Calculated properties

formula & symmetry & system & functional & remark & zero-phonon transition energy for hole capture by the q = +1 defect [eV] & relaxation energy E_rel (hole capture, initial charge +1) [eV] & avg. phonon energy (h⁺ capture at q = +1) [meV] & Huang–Rhys factor (lower bound) for hole capture in the +1 charge state & classical NMP hole-capture barrier (initial charge state +1) [eV] & spectral width of the emission at room temperature (h⁺ capture, initial q = +1) [eV] \\
\hline
ordered Mg0.125Zn0.875Se & F-43m, cubic & molybdenum at an interstitial site (Mo(i)), ordered alloy & r2SCAN with HSE06 band edges & a lower state may be missing & 1.38 & 0.29 & 24 & 11.7 & 1.05 & 0.30 \\